{"formula": "boron nitride", "case": "primary knock-on boron atom, hexagonal BN structure, bonded to 3 N, 192-atom cell at 0 K, at r2SCAN+rVV10's lattice, kicked about 3° off [0001], 88° from pointing at a bonded neighbour, on a line that passes 0.2 Å from the N atom 3.2 Å ahead, one trajectory after a recoil of 39.1 eV", "xc": "HSE06 on r²SCAN geometries", "remark": "not checked against measurements", "E_stored (relaxed defect configuration) [eV]": 9.41}
{"formula": "a Si dangling bond (backed by three O) near the interface of SiO2 on Si(001)", "case": "3.1 Å into the amorphous SiO2 from interface 1, total charge 0, reaction: Si• + HF → Si-F + H", "xc": "HSE06 + transition-state theory with a kT/h prefactor", "remark": "one path at one site in one model; the products have a lower arrangement; not checked against measurements", "log10 of the ZPE-corrected reverse rate constant in s⁻¹ at 125 °C": -9.7, "log10 of the ZPE-corrected reverse rate constant in s⁻¹ at 400 °C": -0.2}
{"formula": "bixbyite In2O3(111) hydroxylated to 3.4 bridging OH groups per nm²", "case": "those unreacted O-H bonds that were held in place (4 per cell) around the step O-H* + MoO2Cl2 → O-MoO2Cl* + HCl, simulation cell of 1.8 nm²", "xc": "finite-field PBEsol", "remark": "not checked against measurements; noisy force constants; each bond is taken as a local mode", "sum of the infrared intensities of their stretching vibrations before the step, for light polarized along the surface normal [km/mol]": 63}
{"formula": "Ge(111) with top-site H termination (one H per top Ge atom) and 4.8 F per nm² substituted for H", "case": "removal of one surface atom as GeF(g), cell area 1.25 nm²", "xc": "RPBE//r²SCAN+rVV10", "remark": "not checked against measurements; an upper bound", "lowest-energy removal cost among the sites examined, any ligands taken off the surface [eV]": 3.19}